According to HSE06 + one-dimensional multiphonon theory, the tin-vacancy pair (Sn$_\text{Si}$–Va$_\text{O}$) in α-quartz SiO$_{2}$ (net spin 0 μB at charge 0 and 1 μB at charge -1) (remark: such values missed their lab check badly, and real capture can be far faster) has an electron capture cross section by direct multiphonon emission at 300 K for the defect in charge state 0 of 6.4e-15 cm², an electron capture cross section by direct multiphonon emission at 150 K for the defect in charge state 0 of 9.2e-15 cm², an electron capture cross section by direct multiphonon emission at 450 K for the defect in charge state 0 of 5.1e-15 cm², an electron capture coefficient C$_{n}$ at 300 K by direct multiphonon capture, initial charge state 0 of 1.1e-07 cm³/s and an E$_{σ}$ for electron capture near 300 K, initial charge state q = 0 of -0.01 eV.